PBEsol gives Mg2CdF6 (P-31m) a magnetic moment per atom of 0.00 Bohr magnetons per atom.

r2SCAN gives Ir12Zn7Al4Si (P-3m1) a magnetic moment per atom of 0.00 Bohr magnetons per atom.